* amorphous InGaZnO4 of low density (5.53 g/cm³), O atom (bonded to 1 In, 1 Ga and 1 Zn; 3.43 Å from the defect) at interstitial H (charge -1; as H on metal; nearest metals Zn at 1.7 Å, Zn at 1.7 Å, Ga at 3.3 Å, Zn at 3.5 Å and In at 3.7 Å): r2SCAN (remark: not checked against measurements; a learned potential made the glass; usually not the lowest form at this charge; without the cell's charged background, about 0.2 eV higher per unit of positive charge; with the core hole its sign may differ) O 1s BE shift (initial state only) vs. mean O BE of the defect-free film -0.18 eV, initial-state O 1s core-level binding energy shift relative to the same atom in the defect-free structure 0.08 eV
* amorphous-phase SiO$_2$, reaction Si-O + HF → Si-F + H-O of one molecule with one Si-O bond, mean over 3 typical bonds: PBE0-D3(BJ) on r²SCAN+rVV10 geometries (remark: the same calculation in r2SCAN+rVV10 missed its lab check on reaction energies; a learned potential made the glass) reaction energy relative to the gas-phase molecule and the pristine glass (negative = exothermic) 0.40 eV